With r2SCAN molecular dynamics, we obtain for one impact of a neutral 25 eV Ar atom on bare MgO(100) (incident along the normal, aimed at a point 0.1 Å from the middle of the widest gap between the top atoms, on a line that passes 1.40 Å from O at the top and 1.45 Å from Mg at the top, slab at 0 K) (remark: the total energy wasn't well conserved; one trajectory, not a mean) a greatest recoil energy of any of the slab's Mg atoms of 3.24 eV and a greatest recoil energy of any of the slab's O atoms of 2.92 eV.